Simulation summary

Q: What does rev-vdW-DF2 give for I adsorbed on the Ni/Si-terminated NiSi(111) surface with 2.6 preadsorbed Si atoms per nm² (surface cell area 1.16 nm²)?
A: The net Bader charge on the adsorbate is -0.42 e, the work function change on adsorption is 0.14 eV and the highest harmonic wavenumber of the adsorbate is 131 cm-1.

Q: What does r2SCAN+rVV10 give for SiMe2(NMe2)2 adsorbed on a free monolayer of WSe2 (not dissociated, surface concentration 0.66E14 cm-2)?
A: The net Bader charge on the adsorbate is -0.01 e and the vacuum level shift on adsorption is -0.18 eV.

Task: estimate the rev-vdW-DF2 result for Hf/N-terminated HfN(100) with adsorbed Hf(NH)I2 (remark: the program warned about an electronic state).
Answer: net Bader charge on the adsorbate -0.76 e, work function change on adsorption (one adsorbate per 1.03 nm²) 0.74 eV and highest harmonic wavenumber of the adsorbate 3435 cm-1

Q: What does rev-vdW-DF2 give for surface-bound CHCCHC on (210)-oriented HfSi (silicon termination, axial lengths b < c < a)?
A: The net Bader charge on the adsorbate is -2.79 e, the work function change on adsorption (one adsorbate per 1.07 nm²) is 0.02 eV and the highest harmonic wavenumber of the adsorbate is 3009 cm-1.

Q: What does rev-vdW-DF2 give for CH3N(CH2)CH3/Ru(0001)?
A: The net Bader charge on the adsorbate is -0.18 e, the work function change on adsorption (one adsorbate per 1.02 nm²) is -1.11 eV and the highest harmonic wavenumber of the adsorbate is 3023 cm-1.

Q: What does rev-vdW-DF2 give for Ta(CH3O)(NH3) on N-terminated ε-TaN(10-11)?
A: The net Bader charge on the adsorbate is 1.00 e, the work function change on adsorption (one adsorbate per 1.12 nm²) is -1.02 eV and the highest harmonic wavenumber of the adsorbate is 3396 cm-1.

Q: What does r2SCAN+rVV10 give for F2 adsorbate on the (0001) surface of α-quartz SiO2 with a geminal silanol coverage of 9.7 per nm² (not dissociated, surface concentration 0.70E14 cm-2) (remark: at best metastable, as a reacted form is lower in r2SCAN+rVV10)?
A: The net Bader charge on the adsorbate is -0.04 e and the vacuum level shift on adsorption is 0.01 eV.

Task: estimate the r2SCAN+rVV10 result for BH3/hydroxylated m-HfO2(-111), OH density 2.3 nm⁻² terminal and 2.3 nm⁻² bridging (not dissociated, surface concentration 0.76E14 cm-2).
Answer: net Bader charge on the adsorbate 0.08 e and vacuum level shift on adsorption 0.22 eV

Task: estimate the rev-vdW-DF2 result for NHN/Ir(111).
Answer: net Bader charge on the adsorbate -0.31 e, work function change on adsorption (one adsorbate per 1.03 nm²) -0.50 eV and highest harmonic wavenumber of the adsorbate 3264 cm-1

Q: What does rev-vdW-DF2 give for HCO adsorbed on Mo(110) already carrying 10.7 F adatoms per square nanometre (surface cell area 1.12 nm²) (remark: the layer rearranges into a higher form than its reference, and a lower one may exist; the layer has a lower arrangement that the search missed)?
A: The net Bader charge on the adsorbate is -1.06 e, the work function change on adsorption is 0.15 eV and the highest harmonic wavenumber of the adsorbate is 2978 cm-1.

Q: What does rev-vdW-DF2 give for surface-bound Mo(PF3) on silicon-terminated Mo3Si(110)?
A: The net Bader charge on the adsorbate is 0.09 e, the work function change on adsorption (one adsorbate per 1.35 nm²) is 0.30 eV and the highest harmonic wavenumber of the adsorbate is 800 cm-1.

Task: estimate the r2SCAN+rVV10 result for CF4 adsorbed on β-Si3N4(0001) with 6.0 F and 6.0 NH per nm² (coverage 0.67 per nm², intact).
Answer: net Bader charge on the adsorbate -0.01 e and vacuum level shift on adsorption -0.08 eV

Q: What does rev-vdW-DF2 give for Ti(NH)Cl4 adsorbed on N/Ti-terminated TiN(100)?
A: The net Bader charge on the adsorbate is -1.41 e, the work function change on adsorption (one adsorbate per 1.07 nm²) is 2.11 eV and the highest harmonic wavenumber of the adsorbate is 3411 cm-1.

Task: estimate the r2SCAN+rVV10 result for C2H4/freestanding 1L-MoS2 with V_S in the top S plane at a concentration of 1 per 16 sites of that plane (not dissociated, surface concentration 0.72E14 cm-2).
Answer: net Bader charge on the adsorbate 0.00 e and vacuum level shift on adsorption -0.01 eV

Task: estimate the rev-vdW-DF2 result for C2H5/Rh(111).
Answer: net Bader charge on the adsorbate -0.07 e, work function change on adsorption (one adsorbate per 1.01 nm²) -0.39 eV and highest harmonic wavenumber of the adsorbate 2974 cm-1

Task: estimate the rev-vdW-DF2 result for C2 adsorbed on the (131) surface of C54-phase TiSi2 with mixed Si/Ti termination (lattice parameters a < b < c).
Answer: net Bader charge on the adsorbate -2.25 e, work function change on adsorption (one adsorbate per 1.11 nm²) 0.27 eV and highest harmonic wavenumber of the adsorbate 1254 cm-1